DFT results

With r²SCAN+rVV10, we obtain for Cs2TiF6 (P-3m1) a density of 4.44 g cm⁻³, an E_compound − E_competing phases of -54 meV per atom and an E_coh of 4.91 eV/atom. In the lab, it shows a density of 4.1 g/cm³. Calculations on Zr2ONCl2 (R3m) with rev-vdW-DF2 yield a density of 4.50 g cm⁻³ and a density of states at the Fermi energy of 0.38 per eV per atom.